First-principles data

r2SCAN-D4//ωB97X-D3(BJ) predicts that the process e⁻ + SiF2(OH)2 → SiF2(OH) + OH⁻ (dissociative attachment, gas phase) (remark: not checked against measurements) has a thermochemical threshold Eth(0 K) of 4.05 eV. B2GP-PLYP-D3(BJ)//ωB97X-D3(BJ) gives the gas-phase dissociative ionization e⁻ + RuMeF2 → RuMeF⁺ + F + 2 e⁻ (remark: not checked against measurements) a thermochemical threshold Eth(0 K) of 13.17 eV. B2GP-PLYP-D3(BJ)//ωB97X-D3(BJ) predicts that the gas-phase dissociative electron attachment e⁻ + GaCl2(NMe3) → GaCl(NMe3) + Cl⁻ (remark: not checked against measurements) has a thermochemical threshold Eth(0 K) of -0.84 eV. r2SCAN-D4//ωB97X-D3(BJ) predicts that the gas-phase ion-pair formation e⁻ + SiMe3(NHSiMe3) → SiMe2(NHSiMe3)⁺ + CH3⁻ + e⁻ (remark: not checked against measurements) has a thermochemical threshold Eth(0 K) of 9.24 eV. PBE0-D3(BJ)//ωB97X-D3(BJ) gives the gas-phase dissociative electron attachment e⁻ + Te(SiH3) → Te + SiH3⁻ (remark: not checked against measurements) a thermochemical threshold Eth(0 K) of 1.37 eV. r2SCAN-D4//ωB97X-D3(BJ) predicts that the gas-phase ion-pair formation e⁻ + SiMe(OEt)3 → Si(OEt)3⁺ + CH3⁻ + e⁻ (remark: not checked against measurements) has a thermochemical threshold Eth(0 K) of 9.84 eV. CCSD(T)//ωB97X-D3(BJ) gives the gas-phase dissociative electron attachment e⁻ + ReO2(NMe2) → ReO(NMe2) + O⁻ (remark: not checked against measurements; some of this molecule's thresholds have a large triples correction) a thermochemical threshold Eth(0 K) of 5.97 eV. CCSD(T)//ωB97X-D3(BJ) predicts that dissociative electron attachment to gas-phase ClO3 yielding O⁻ and ClO2 (remark: not checked against measurements) has a thermochemical threshold Eth(0 K) of 0.11 eV. ωB97M-V//ωB97X-D3(BJ) predicts that the gas-phase dissociative electron attachment e⁻ + SiMe2Br2 → SiMe2Br + Br⁻ (remark: not checked against measurements) has a thermochemical threshold Eth(0 K) of 0.93 eV. ωB97M-V//ωB97X-D3(BJ) gives the gas-phase dissociative electron attachment e⁻ + HfCl2I → HfCl2 + I⁻ (remark: not checked against measurements) a thermochemical threshold Eth(0 K) of 0.50 eV. B2GP-PLYP-D3(BJ)//ωB97X-D3(BJ) predicts that the gas-phase dissociative ionization e⁻ + Ru(cod)(CO) → Ru(CO) + cod⁺ + 2 e⁻ (cod: 1,5-cyclooctadiene) (remark: not checked against measurements) has a thermochemical threshold Eth(0 K) of 11.70 eV. r2SCAN-D4//ωB97X-D3(BJ) gives the gas-phase dissociative electron attachment e⁻ + ZnCl2(CO) → ZnCl(CO)⁻ + Cl (remark: not checked against measurements) a thermochemical threshold Eth(0 K) of 2.40 eV. r2SCAN-D4//ωB97X-D3(BJ) gives the gas-phase ion-pair formation e⁻ + GaH2(OSiMe3) → GaH2⁺ + OSiMe3⁻ + e⁻ (remark: not checked against measurements) a thermochemical threshold Eth(0 K) of 8.94 eV. B2GP-PLYP-D3(BJ)//ωB97X-D3(BJ) gives dissociative ionization of gaseous HC3N to C2H⁺ + CN + 2e⁻ by electron impact (parent molecule: cyanoacetylene) (remark: this method's mean absolute error is over its lab check's limit) a thermochemical threshold Eth(0 K) of 18.35 eV. PBE0-D3(BJ)//ωB97X-D3(BJ) gives the gas-phase dissociative ionization e⁻ + GaF3(SMe2) → GaF2(SMe2) + F⁺ + 2 e⁻ (remark: not checked against measurements) a thermochemical threshold Eth(0 K) of 22.78 eV. B2GP-PLYP-D3(BJ)//ωB97X-D3(BJ) predicts that the gas-phase dissociative ionization e⁻ + ZrCpBr → ZrCp⁺ + Br + 2 e⁻ (remark: not checked against measurements) has a thermochemical threshold Eth(0 K) of 10.47 eV. PBE0-D3(BJ)//ωB97X-D3(BJ) gives the dipolar dissociation (DD) channel e⁻ + MgH2 → H⁻ + [MgH]⁺ + e⁻ (gas phase) (remark: not checked against measurements) a thermochemical threshold Eth(0 K) of 9.27 eV. B2GP-PLYP-D3(BJ)//ωB97X-D3(BJ) predicts that the gas-phase ion-pair formation e⁻ + SiF(OH) → Si(OH)⁺ + F⁻ + e⁻ (remark: not checked against measurements) has a thermochemical threshold Eth(0 K) of 9.70 eV. PBE0-D3(BJ)//ωB97X-D3(BJ) predicts that the gas-phase dissociative ionization e⁻ + RuO2(OH)2 → RuO(OH)2 + O⁺ + 2 e⁻ (remark: not checked against measurements; a ground state's spin is unsure) has a thermochemical threshold Eth(0 K) of 17.77 eV. CCSD(T)//ωB97X-D3(BJ) gives the gas-phase dissociative electron attachment e⁻ + RuMeF → RuMe⁻ + F (remark: not checked against measurements) a thermochemical threshold Eth(0 K) of 3.85 eV. B2GP-PLYP-D3(BJ)//ωB97X-D3(BJ) gives the gas-phase ion-pair formation e⁻ + Hf(NMe2)(OEt) → Hf(OEt)⁺ + NMe2⁻ + e⁻ (remark: not checked against measurements) a thermochemical threshold Eth(0 K) of 9.46 eV. B2GP-PLYP-D3(BJ)//ωB97X-D3(BJ) gives dissociative ionization of gas-phase CF2I2 by electron impact to give CFI2⁺ + F + 2e⁻ (remark: this method's mean absolute error is over its lab check's limit) a thermochemical threshold Eth(0 K) of 12.21 eV. B2GP-PLYP-D3(BJ)//ωB97X-D3(BJ) predicts that the gas-phase dissociative electron attachment e⁻ + SnCl2(OiPr) → SnCl(OiPr) + Cl⁻ (remark: not checked against measurements) has a thermochemical threshold Eth(0 K) of -1.80 eV. r2SCAN-D4//ωB97X-D3(BJ) gives the gas-phase dissociative ionization e⁻ + AsH2(tBu) → AsH(tBu)⁺ (rearranged) + H + 2 e⁻ (remark: not checked against measurements) a thermochemical threshold Eth(0 K) of 10.74 eV. B2GP-PLYP-D3(BJ)//ωB97X-D3(BJ) predicts that the gas-phase dissociative electron attachment e⁻ + Si(NMe2)(OMe)3 → Si(OMe)3⁻ + NMe2 (remark: not checked against measurements) has a thermochemical threshold Eth(0 K) of 3.06 eV. ωB97M-V//ωB97X-D3(BJ) predicts that dissociative ionization of gas-phase HNO3 by electron impact to give HONO⁺ + O + 2e⁻ (parent molecule: nitric acid) has a thermochemical threshold Eth(0 K) of 13.96 eV. PBE0-D3(BJ)//ωB97X-D3(BJ) predicts that the gas-phase dissociative electron attachment e⁻ + Ge(OH)(dmamp) → Ge(dmamp) + OH⁻ (dmamp: 1-dimethylamino-2-methyl-2-propoxo) (remark: not checked against measurements) has a thermochemical threshold Eth(0 K) of 2.69 eV. CCSD(T)//ωB97X-D3(BJ) gives S⁺ fragment ion production via e⁻ + S3 → S2 + S⁺ + 2e⁻ in the gas phase (parent molecule: trisulfur) (remark: not checked against measurements; spin-contaminated) a thermochemical threshold Eth(0 K) of 12.73 eV. B2GP-PLYP-D3(BJ)//ωB97X-D3(BJ) predicts that the dipolar dissociation (DD) channel e⁻ + SnFI3 → I⁻ + [SnFI2]⁺ + e⁻ (gas phase) (remark: not checked against measurements) has a thermochemical threshold Eth(0 K) of 7.58 eV. r2SCAN-D4//ωB97X-D3(BJ) gives the gas-phase dissociative ionization e⁻ + InEt → In + C2H5⁺ + 2 e⁻ (remark: not checked against measurements) a thermochemical threshold Eth(0 K) of 10.01 eV. ωB97M-V//ωB97X-D3(BJ) gives the gas-phase dissociative electron attachment e⁻ + WSF3 → WSF2⁻ + F (remark: not checked against measurements) a thermochemical threshold Eth(0 K) of 3.12 eV. r2SCAN-D4//ωB97X-D3(BJ) predicts that the gas-phase dissociative electron attachment e⁻ + GeH4 → GeH3⁻ + H (remark: not checked against measurements) has a thermochemical threshold Eth(0 K) of 1.90 eV.